Calculated properties

According to GGA-PBEsol, TiPtSi [P-62m] has a ΘD (elastic) of 424.9 K.
At the HSE level, BaWAs3 [C2/m] (P = 4.5 GPa) shows a calculated bandgap of 0.0 eV.
According to HSE, ordered Cs0.5Rb0.5CaAs [P4mm] (in the unit cell of CsRbCa2P2) has a calculated smallest direct gap of 2.498 eV.
According to GGA-PBEsol, GaB4N3P2 [Cm] has a volume of 9 Å^3/atom.
At the HSEsol level, Ta2NbWGe2Si6 [I4mm] (remark: doubtful) shows a mixing energy relative to TaWGeSi3 and TaNbGeSi3 in the P4mm structure of -2.121 meV per atom.
According to GGA-PBEsol, TiCu [Pmma] (remark: doubtful: it relaxed to a cell whose proportions differ from the given one's by over 8%) has a B0 of 141 GPa.
According to HSE, ordered CaTiSn0.5Si0.5O5 [C2] ((010) in-plane biaxial strain of +0.75%) has a calculated bandgap of 4.3 eV.
According to GGA-PBEsol, Ru2CuAl3 [Cmmm] has a softest optical mode frequency at q = 0 (negative if unstable) of 132.7 cm^-1, an electron-phonon coupling constant λ of 0.306 and a mean free path le of conduction electrons at 300 K of 14.13 nm.
At the GGA-PBEsol level, RhPt2Zn [Cmmm] (-4.5% (001) biaxial strain, out-of-plane dimension fixed) shows a softest optical mode frequency at q = 0 (negative if unstable) of 79.14 cm^-1.
At the GGA-PBEsol level, HfNiAs [P63/mmc] shows a calculated bandgap of 0.0 eV.
At the r²SCAN level, ordered Mg0.4Zn0.6S0.6Te0.4 [R3m] (+2% [1-100] uniaxial strain) shows a volume of 25 Å^3/atom.
According to r²SCAN, CdZnS2 [P63mc] has a volume of 22 Å^3/atom.